Calculated properties

According to r2SCAN ΔSCF on r2SCAN+rVV10 geometries, a surface Zn atom (bonded to 4 O, and to I of the adsorbate; 1.1 Å below the adsorbate-free surface's top heavy atom) beside the adsorbed product of the step O-H* + SnI4 → O-SnI3* + HI on hydroxylated wurtzite ZnO(0001) with a bridging OH density of 5.6 × 10¹⁴ cm⁻² (areal coverage of 0.92 per square nanometer) (remark: its lab check passed, but had no case like this; the slab has an unscreened polarization field; the product may have lower forms) has a screening component of the substrate-referenced zinc 2p3/2 binding-energy shift of 0.05 eV.